Calculated properties

Compound & Space group & Functional & Result \\
\hline
Li4ScOsO6 & C2 & r2SCAN meta-GGA & electrons per atom (filled shells, Sc 3d) 1.3; band centre from the valence band top (filled shells, Sc 3d) -4.00 eV; electrons per atom (filled shells, Os 5d) 5.3; band centre from the valence band top (filled shells, Os 5d) -4.41 eV; electrons per atom (filled shells, O 2p) 5.1; band centre from the valence band top (filled shells, O 2p) -3.48 eV \\
cobalt platinum sulfide (Co$_{5}$PtS$_{8}$) & F$\bar{4}$3m, no. 216 & HSE06 hybrid DFT & computed band gap 0.00 eV \\
Ba3SrSb2 & Immm & HSE06 hybrid DFT & computed band gap 0.00 eV \\
Ba$_{2}$Pt$_{3}$AuZn$_{4}$ intermetallic & P$\bar{4}$m2, no. 115 & r2SCAN meta-GGA & permittivity at 633 nm (ε1) -7.6; permittivity at 633 nm (ε2) 14 \\